{"compound": "ZnO", "system": "Ag-on-Zn substitution complexed with a Zn monovacancy (Ag_Zn–V_Zn), charge 0, spin 1/2, about Cs symmetry, nucleus: Zn with 4 O at 1.94 to 2.01 Å, 2.01 Å from the atom with the most spin", "method": "DD-PBE0 on HSE06 geometries", "remark": "the isotropic part lacks core polarization", "isotropic ⁶⁷Zn hyperfine coupling a [MHz]": -17.5, "axial ⁶⁷Zn hyperfine coupling b (A∥ = a + 2b) [MHz]": -1.60}
{"compound": "CoAl", "space_group": "Pm-3m", "system": "under a constant hydrostatic pressure of 8 GPa, in shear on (110) along [001], other stresses relaxed, stress and strain counted from the hydrostatic state", "method": "r2SCAN meta-GGA", "remark": "run without spin, though a magnetic state lies lower at the highest stress", "stiffness of the softest long-wavelength acoustic wave (at 24.5% shear strain) [GPa]": 9.2}
{"compound": "ZnSe (F-43m) with 6.25% of the Zn atoms replaced by Cu (1.4×10²¹ cm⁻³)", "system": "periodic charge-neutral doping, pristine r2SCAN lattice constants", "method": "r2SCAN meta-GGA", "remark": "not checked against measurements", "mean linear lattice strain if the cell were freed [%]": -0.267, "linear lattice strain per dopant density [Å³]": -1.94, "calculated change in the band gap from the dopants' lattice strain alone [eV]": 0.034}
{"compound": "amorphous In-Ga-Zn-O (In:Ga:Zn = 1:1:4)", "system": "O atom (bonded to 1 In, 2 Ga and 1 Zn; 2.83 Å from the defect) at an O vacancy holding one H (charge -1; as H on metal; the missing O was bonded to 1 In and 2 Zn; nearest metals Zn at 1.6 Å, Zn at 1.8 Å, In at 1.8 Å, Zn at 2.8 Å and In at 2.9 Å)", "method": "LAK on r2SCAN geometries", "remark": "such values missed their lab check; a learned potential made the glass; metals trap two of the electrons, and in HSE06 such forms are almost never as stable as charge +1", "quadrupole coupling C_Q of ¹⁷O [MHz]": 3.03}
{"compound": "Ga-Zn-O in the amorphous phase (Ga:Zn at. ratio 1:2)", "system": "Zn atom (bonded to 5 O; 3.91 Å from the defect) at an O vacancy holding one H (charge -1; as H on metal; the missing O was bonded to 1 Ga and 2 Zn; nearest metals Zn at 1.5 Å, Ga at 1.6 Å, Zn at 1.9 Å, Ga at 3.2 Å and Zn at 3.2 Å)", "method": "HSE06 on r2SCAN geometries", "remark": "such values missed their lab check; a learned potential made the glass; metals trap two of the electrons, and in HSE06 such forms are almost never as stable as charge +1", "quadrupole coupling C_Q of ⁶⁷Zn [MHz]": -31.6}
{"compound": "substitutional Zr on the W site in amorphous Ni55W45", "system": "mean value over the sites sampled", "method": "r2SCAN meta-GGA", "remark": "this method missed its lab check; a learned potential made the glass; some hops end in hardly any well; only 1 site gave a value; sites were chosen for an easy hop of the host's atom", "activation energy of the vacancy hop relative to W's own (barrier difference less binding) [eV]": -1.02}
{"compound": "a free-standing (100) film of 4 cation layers cut from antipolar orthorhombic (Pbca) Hf0.5Zr0.5O2", "system": "indexed on a 10.0 × 5.2 × 5.1 Å cell, Hf and Zr in alternate planes, bare", "method": "r2SCAN on r2SCAN+rVV10 geometries", "remark": "not checked against measurements; it may have no barrier to the lower form; only metastable", "surface energy (mean of both faces) [J/m²]": 1.98, "energy relative to the bulk monoclinic (P21/c) phase [meV per cation]": 859.8, "magnitude of the difference between its faces' vacuum levels [eV]": 0.00}
{"compound": "dissociation of adsorbed SiH3CH3 to adsorbed CH3 and SiH3 on Si-terminated HfSi(210) (lattice constants b < c < a)", "method": "rev-vdW-DF2", "C-Si distance in the transition state (breaking bond) [Å]": 2.12, "magnitude of the transition state's imaginary frequency (rigid slab) [cm-1]": 144, "net Bader charge on the adsorbate in the transition state [e]": -0.67, "zero-point correction to the forward barrier [eV]": -0.06}